m-O$_{2}$Zr, pair made of a substitutional Cl impurity at the O site and a substitutional Mg impurity at the Zr site (ClO–MgZr), charge -2, spin 1/2, on the O site with 3 Zr at a mean 2.09 Å, about C1 symmetry, nucleus: Zr with 7 O at 2.05 to 2.29 Å, 3.29 Å from the atom with the most spin; DD-PBE0 on HSE06 geometries (remark: not checked against measurements); quadrupole interaction constant eQV_zz/h for zirconium-91 -21.1 MHz
ordered Hf$_{0.5}$Zr$_{0.5}$O$_{2}$ [#7], pair made of a substitutional La impurity at the Zr site and H at an interstitial site (La$_\text{Zr}$–H$_\text{i}$), polar orthorhombic phase, Hf and Zr in alternate (001) planes, charge -1, spin 1/2, about C1 symmetry, nucleus: Zr with 7 O at 2.08 to 2.21 Å, 3.29 Å from the atom with the most spin; PBEsol on HSE06 geometries (remark: not checked against measurements; this charge is never the stable one; the sign means little, as η is near 1); quadrupole interaction constant eQV_zz/h for zirconium-91 -11.6 MHz